{"compound": "Hf3TiO8", "space_group": "Fmm2", "system": "tantalum atom occupying a hafnium lattice site (4-fold site), 1 out of 6", "method": "RPBE", "total spin magnetic moment of the cell [Bohr magnetons]": 1, "maximum spin magnetic moment on a single atom [Bohr magnetons]": 0.417}
{"compound": "MgSiP2O8", "space_group": "Amm2", "system": "neutral phosphorus monovacancy (site 2 of 2), cell size N_atoms = 24", "method": "PBEsol+D3", "total spin magnetic moment of the cell [Bohr magnetons]": 3, "maximum spin magnetic moment on a single atom [Bohr magnetons]": 0.785}
{"compound": "MgCd2ZnO4", "space_group": "Pm", "system": "neutral Mg vacancy, 32-atom cell", "method": "DFT (PBEsol)", "total spin magnetic moment of the cell [Bohr magnetons]": 1.951, "maximum spin magnetic moment on a single atom [Bohr magnetons]": 0.244}
{"compound": "InGaSe2", "space_group": "P3m1", "system": "iron atom occupying a gallium lattice site (site 1 of 2), 1 out of 8", "method": "optB88-vdW", "remark": "doubtful: the moment doesn't fit the electron count, so bands are partly filled on this k-mesh", "total spin magnetic moment of the cell [Bohr magnetons]": 3.443, "maximum spin magnetic moment on a single atom [Bohr magnetons]": 3.167}
{"compound": "InGaTe2", "system": "zinc atom occupying a gallium lattice site in a sheet, 1 out of 9", "method": "HSE06@PBE", "remark": "doubtful", "total spin magnetic moment of the cell [Bohr magnetons]": 0.988}
{"compound": "Cd3ZnSSe3", "space_group": "R3m", "system": "neutral zinc monovacancy, cell size N_atoms = 32", "method": "vdW-DF-cx", "remark": "doubtful: the moment doesn't fit the electron count, so bands are partly filled on this k-mesh", "total spin magnetic moment of the cell [Bohr magnetons]": 0.615, "maximum spin magnetic moment on a single atom [Bohr magnetons]": 0.096}
{"compound": "CsK3Cl4", "space_group": "Pm-3m", "system": "neutral K vacancy, 32-atom cell", "method": "PBE+D3", "total spin magnetic moment of the cell [Bohr magnetons]": 0.973, "maximum spin magnetic moment on a single atom [Bohr magnetons]": 0.075}
{"compound": "GeSi2O6", "space_group": "C2", "system": "aluminum atom occupying a silicon lattice site, dopant: Al, 12.5%", "method": "DFT (PBE)", "total spin magnetic moment of the cell [Bohr magnetons]": 1.001, "maximum spin magnetic moment on a single atom [Bohr magnetons]": 0.165}